1. RuO2 in I4/m: r2SCAN net spin moment 0.00 μB/atom
2. BiFO₅Po₂ in #156: r2SCAN net spin moment 0.00 μB/atom
3. FePo₂ in #164: r²SCAN+rVV10 net spin moment 0.00 μB/atom
4. NiMnN2 in R-3m: r2SCAN (remark: the magnetic order is undecided) net spin moment 0.27 μB/atom
5. GaMn₂Si in #149: r2SCAN net spin moment 1.17 μB/atom
6. CuGa3O6 in C2/m: r2SCAN net spin moment 0.00 μB/atom
7. CrLi₂O₁₀Si₄ in #2: r²SCAN+U+rVV10 net spin moment 0.00 μB/atom
8. CaN₂SnZn in #62: r2SCAN net spin moment 0.00 μB/atom